First-principles data

With optB88-vdW//rev-vdW-DF2, we obtain for the elementary step CH$_3$CH(CH$_3$)NC(CH$_3$)NC(CH$_2$)CH$_2$* + O* → CH$_3$CH(CH$_2$)NC(CH$_3$)NC(CH$_2$)CH$_2$* + OH* on Cu(111) (remark: not checked against measurements) a reaction energy with each species adsorbed separately of 0.21 eV.

With r²SCAN+rVV10, we obtain for the reaction O-[C3H9Si]* + MoO2Cl2 → O-MoO2Cl* + [C3H9Si]Cl at a full inhibitor layer of (dimethylamino)trimethylsilane (bound by SiMe3(NMe2) + H* → SiC3H9* + C2H7N; 3.4 per nm²), less one molecule per cell, on amorphous InGaZnO4 with 6.9 OH per nm² (1.16 nm² cell) (remark: an unconfirmed saddle; one patch of a glass that a learned potential made; other bonds change too; the slab has a lower form) a Bader net atomic charge of the reacting O at the saddle point of -1.34 e, a Bader net atomic charge of the reacting Si at the saddle point of 2.96 e, a Bader net atomic charge of the reacting Mo at the saddle point of 2.65 e and a Bader net atomic charge of the reacting Cl at the saddle point of -0.64 e.